Crystal; Symmetry; Theory; Average volume per atom [Å3/atom]
AlBa2O3Br; P4/nmm; MACE-MPA-0+D3(BJ) (machine-learned potential); 18.4